First-principles data

hafnon (hafnium(IV) silicate), complex of a lanthanum-for-hafnium substitution and a lanthanum-for-hafnium substitution (La_Hf–La_Hf), charge state 0, total spin 1, approximate point group C1 by DD-PBE0 on HSE06 geometries (remark: the defect's images may have set the spin's place) -> total net spin on hafnium atoms -0.03 electrons, total net spin on lanthanum atoms 0.03 electrons, total net spin on oxygen atoms 2.04 electrons, total net spin on silicon atoms -0.04 electrons